Computed values

Calculations on Y2CoCuAl4 [Amm2] with r2SCAN yield an absorption of a small sphere in water (400 to 700 nm) of 16 μm²/μm³ and an absorption of a small sphere in water (700 to 1350 nm) of 4.9 μm²/μm³. Calculations on ZrCo [Pnma] with r2SCAN yield an electrons per atom (filled shells, Zr 4d) of 3.2, a band centre from the Fermi level (filled shells, Zr 4d) of -2.20 eV, an electrons per atom (filled shells, Co 3d) of 7.9 and a band centre from the Fermi level (filled shells, Co 3d) of -1.88 eV.